First-principles data

According to r2SCAN+rVV10, the neutral Li<sub>i</sub> defect in sodium iron fluoride NaFeF<sub>3</sub> (space group Cmcm, orthorhombic) (supercell of 30 atoms) (remark: doubtful: the cell isn't fully relaxed) has a net magnetic moment of the simulation cell (spin only) of 23 Bohr magnetons and a largest atomic spin magnetic moment of 3.371 Bohr magnetons. According to MS2, the neutral V<sub>S</sub> defect in rock-salt BaS (supercell of 32 atoms) (remark: doubtful: the moment doesn't fit the electron count, so bands are partly filled on this k-mesh) has a net magnetic moment of the simulation cell (spin only) of 0.750 Bohr magnetons and a largest atomic spin magnetic moment of 0.012 Bohr magnetons. According to BLYP, the neutral Mg<sub>V</sub> defect in magnesium vanadium oxide MgV<sub>2</sub>O<sub>6</sub> (space group C2/m, monoclinic) (supercell of 27 atoms) has a net magnetic moment of the simulation cell (spin only) of 1 Bohr magnetons and a largest atomic spin magnetic moment of 0.899 Bohr magnetons. At the r²SCAN level, the Ge<sub>Ga</sub> defect (site 2 of 4) in ordered GaSe<sub>0.25</sub>S<sub>0.75</sub> (space group P3m1, trigonal) (substitution level 1/16) (remark: doubtful: the moment doesn't fit the electron count, so bands are partly filled on this k-mesh) shows a net magnetic moment of the simulation cell (spin only) of 0.556 Bohr magnetons and a largest atomic spin magnetic moment of 0.083 Bohr magnetons. At the r²SCAN level, a neutral Ti vacancy (site 2 of 2) in ZrTi3O8 (space group Cmmm) (24-atom cell) shows a net magnetic moment of the simulation cell (spin only) of 3.98 Bohr magnetons. According to r2SCAN+D3(BJ), Ge substituting for Sb in AlGa3Sb4 (space group P-43m) (25% Ge) (remark: doubtful) has a net magnetic moment of the simulation cell (spin only) of 0.343 Bohr magnetons and a largest atomic spin magnetic moment of 0.032 Bohr magnetons. According to GGA-PBEsol, the O<sub>F</sub> defect in cesium platinum fluoride Cs<sub>2</sub>PtF<sub>6</sub> (space group Fm-3m, cubic) (with 4.17% oxygen) has a net magnetic moment of the simulation cell (spin only) of 1.001 Bohr magnetons and a largest atomic spin magnetic moment of 0.494 Bohr magnetons. According to LDA, the neutral V<sub>In</sub> defect in ordered In<sub>0.5</sub>Ga<sub>0.5</sub>N (space group P-4m2, tetragonal) (supercell of 32 atoms) has a net magnetic moment of the simulation cell (spin only) of 3 Bohr magnetons and a largest atomic spin magnetic moment of 0.675 Bohr magnetons. At the GGA-PBE level, the S<sub>As</sub> defect (site 3 of 3) in ordered AlAs<sub>0.5</sub>Sb<sub>0.5</sub> (space group P1, triclinic) (substitution level 1/6) (remark: doubtful) shows a net magnetic moment of the simulation cell (spin only) of 0.264 Bohr magnetons and a largest atomic spin magnetic moment of 0.020 Bohr magnetons. At the GGA-PBEsol level, the O<sub>N</sub> defect (next to 6 Sc) in yttrium scandium nitride Y<sub>2</sub>Sc<sub>3</sub>N<sub>5</sub> (space group I4/mmm, tetragonal) (with 20% oxygen) (remark: doubtful) shows a net magnetic moment of the simulation cell (spin only) of 0.083 Bohr magnetons and a largest atomic spin magnetic moment of 0.049 Bohr magnetons. According to r²SCAN, Cl substituting for S in WMoSTe3 (space group P3m1) (under +2.4% of biaxial strain in the (0001) plane (on the ordered crystal's own axes), 1 in 4) (remark: doubtful) has a net magnetic moment of the simulation cell (spin only) of 1 Bohr magnetons. According to GGA-PBEsol, Co substituting for Fe in LiLa2FeO6 (space group R-3) (1 in 4) (remark: doubtful: two programs disagree under PBEsol) has a net magnetic moment of the simulation cell (spin only) of 7 Bohr magnetons. At the PBE+D3(BJ) level, the Hg<sub>In</sub> defect (site 2 of 2) in ordered In<sub>0.4</sub>Ga<sub>0.6</sub>P (space group R3m, rhombohedral) (with 25% mercury) (remark: doubtful) shows a net magnetic moment of the simulation cell (spin only) of 0.000 Bohr magnetons and a largest atomic spin magnetic moment of 0.000 Bohr magnetons. At the PBE+D3(BJ) level, the Bi<sub>Sn</sub> defect in cadmium tin fluoride CdSnF<sub>6</sub> (space group R-3, rhombohedral) (1-in-4 doping, with +3% equibiaxial strain parallel to (0001)) shows a net magnetic moment of the simulation cell (spin only) of 1 Bohr magnetons and a largest atomic spin magnetic moment of 0.315 Bohr magnetons. According to LDA, Cd substituting for In in InGa2AlO6 (space group R3) (1 in 4) has a net magnetic moment of the simulation cell (spin only) of 1 Bohr magnetons and a largest atomic spin magnetic moment of 0.098 Bohr magnetons. According to GGA-PBEsol, the Cl<sub>O</sub> defect (site 3 of 3) in double perovskite Ca<sub>3</sub>WO<sub>6</sub> (with 8.33% chlorine) has a net magnetic moment of the simulation cell (spin only) of 0.959 Bohr magnetons and a largest atomic spin magnetic moment of 0.519 Bohr magnetons. According to r2SCAN+rVV10, Ge substituting for Al (next to 1 As and 3 Sb) in Al3Sb2As (space group P3m1) (1 in 12) (remark: doubtful: the moment doesn't fit the electron count, so bands are partly filled on this k-mesh) has a net magnetic moment of the simulation cell (spin only) of 0.655 Bohr magnetons and a largest atomic spin magnetic moment of 0.086 Bohr magnetons. At the GGA-PBE level, the neutral V<sub>Al</sub> defect (site 3 of 3) in ordered In<sub>0.4</sub>Al<sub>0.6</sub>Sb (space group P1, triclinic) (supercell of 30 atoms) shows a net magnetic moment of the simulation cell (spin only) of 1.005 Bohr magnetons and a largest atomic spin magnetic moment of 0.077 Bohr magnetons. At the GGA-PBE level, Al substituting for Si in β-Si3N4 (space group P63/m) (8.33% Al) (remark: doubtful: the moment doesn't fit the electron count, so bands are partly filled on this k-mesh) shows a net magnetic moment of the simulation cell (spin only) of 0.773 Bohr magnetons and a largest atomic spin magnetic moment of 0.196 Bohr magnetons. According to GGA-PBEsol, the neutral V<sub>As</sub> defect in ordered AlP<sub>0.5</sub>As<sub>0.5</sub> (space group R3m, rhombohedral) (+4.5% equibiaxial strain in (0001) ∥ cubic {111}, supercell size: 28 atoms) has a net magnetic moment of the simulation cell (spin only) of 1 Bohr magnetons and a largest atomic spin magnetic moment of 0.056 Bohr magnetons. According to GGA-PBEsol, Bi substituting for Te (next to 3 Cd and 1 Mg) in MgCdTe2 (space group P3m1) (1 in 18) (remark: doubtful) has a net magnetic moment of the simulation cell (spin only) of 0.498 Bohr magnetons and a largest atomic spin magnetic moment of 0.112 Bohr magnetons. According to vdW-DF, P substituting for S (site 1 of 2) in LiHS (space group Pmc21) (1 in 8) has a net magnetic moment of the simulation cell (spin only) of 1 Bohr magnetons and a largest atomic spin magnetic moment of 0.686 Bohr magnetons. At the r²SCAN level, the neutral V<sub>Mg</sub> defect (site 3 of 4) in ordered Mg<sub>0.8</sub>Cd<sub>0.2</sub>Se (space group Cm, monoclinic) (supercell of 30 atoms) shows a net magnetic moment of the simulation cell (spin only) of 1.993 Bohr magnetons and a largest atomic spin magnetic moment of 0.279 Bohr magnetons. According to PBEsol+U, the Co<sub>Li</sub> defect (site 1 of 3) in Br1 H3 Li4 O3 (space group P2<sub>1</sub>/m, monoclinic) (with 6.25% cobalt) has a net magnetic moment of the simulation cell (spin only) of 2 Bohr magnetons and a largest atomic spin magnetic moment of 1.861 Bohr magnetons. At the GGA-PBEsol level, a neutral As vacancy (site 3 of 6) in Ga5AlAs6 (space group P3m1) (48-atom cell) (remark: doubtful) shows a net magnetic moment of the simulation cell (spin only) of 0.331 Bohr magnetons and a largest atomic spin magnetic moment of 0.028 Bohr magnetons. At the PW91 level, the neutral Mg<sub>Ge</sub> defect in Ge1 Mg2 O6 Sn1 (space group R3, rhombohedral) (supercell of 40 atoms) shows a net magnetic moment of the simulation cell (spin only) of 2 Bohr magnetons and a largest atomic spin magnetic moment of 0.194 Bohr magnetons. At the TPSS level, the C<sub>N</sub> defect (site 1 of 3) in gallium aluminum nitride GaAl<sub>5</sub>N<sub>6</sub> (space group P31m, trigonal) (substitution level 1/18) shows a net magnetic moment of the simulation cell (spin only) of 1.001 Bohr magnetons and a largest atomic spin magnetic moment of 0.298 Bohr magnetons. At the GGA-PBE level, the neutral V<sub>F</sub> defect (next to 1 Ca, 6 F and 3 Pb) in calcium lead fluoride CaPbF<sub>4</sub> (space group R-3m, rhombohedral) (-1% equibiaxial strain in (0001) ∥ cubic {111}, supercell size: 24 atoms) (remark: doubtful) shows a net magnetic moment of the simulation cell (spin only) of 0.125 Bohr magnetons and a largest atomic spin magnetic moment of 0.030 Bohr magnetons. According to r²SCAN, the Ta<sub>Hf</sub> defect in strontium hafnium oxide SrHfO<sub>3</sub> (space group Pnma, orthorhombic) (substitution level 1/8) (remark: doubtful: the moment doesn't fit the electron count, so bands are partly filled on this k-mesh) has a net magnetic moment of the simulation cell (spin only) of 0.630 Bohr magnetons and a largest atomic spin magnetic moment of 0.175 Bohr magnetons. At the GGA-PBE level, the P<sub>C</sub> defect (site 6 of 6) in C6 Si5 Sn1 (space group P3m1, trigonal) (with 5.56% phosphorus) (remark: doubtful) shows a net magnetic moment of the simulation cell (spin only) of 0.248 Bohr magnetons and a largest atomic spin magnetic moment of 0.010 Bohr magnetons. According to GGA-PBE, a neutral N vacancy (site 6 of 6) in GaAl2N3 (space group Cm) (24-atom cell) (remark: doubtful) has a net magnetic moment of the simulation cell (spin only) of 0.458 Bohr magnetons and a largest atomic spin magnetic moment of 0.055 Bohr magnetons. At the rev-vdW-DF2 level, the Sb<sub>Te</sub> defect (site 3 of 3) in ordered MoS<sub>0.5</sub>Te<sub>1.5</sub> (space group P3m1, trigonal) (with 16.7% antimony) (remark: doubtful) shows a net magnetic moment of the simulation cell (spin only) of 0.215 Bohr magnetons and a largest atomic spin magnetic moment of 0.130 Bohr magnetons.